Calculations on SnZnMn₆ in Pm (at 2 GPa) with HSE (remark: doubtful: the cells may be in different spin or electronic states, so their differences needn't come from the stated change) yield a density of states within about 0.2 eV of the Fermi energy of 0.353 states/eV per atom, a spin polarization near E_F of 8.59 % and a maximum atom-resolved spin moment of 3.861 μ_B.